According to ωB97X-D3(BJ), the gas-phase protolysis BH(CH3)2 + H2 → BH2CH3 + CH4 has a d(B-C) for the reacting bond of reactant 1 of 1.57 Å, a BO_Mayer(B–C) of the reacting bond in reactant 1 of 1.17, a Hirshfeld atomic charge on boron in reactant 1 of 0.19 e, a H-H bond length (reacting bond, second reactant) of 0.76 Å and a MBO(H–H) for the reacting bond in the second reactant of 1.00.